Simulation summary

Co substituting for Ti at the C54-TiSi$_{2}$(111)/Si(001) interface, 1.12×10¹⁴ per cm²
functional: r2SCAN
remark: an idealized interface; this method failed its lab check
energy of an interstitial in bulk Si relative to the main interface site: 2.48 eV
energy change on moving the impurity from the main interface site to a substitutional site in the first silicon atomic layer: 0.02 eV
layer-resolved impurity site energy, titanium site, atomic layer 2 of TiSi$_{2}$ (C54 phase), vs. main interface site: 0.00 eV
ΔE for Ti-site substitution in atomic layer 3 of C54-TiSi$_{2}$, relative to the main interface site: 0.48 eV
−E$_{seg}$ for a dopant on the Ti site in bulk C54-TiSi$_{2}$, with E$_{seg}$ = E(main interface site) − E(bulk): 1.46 eV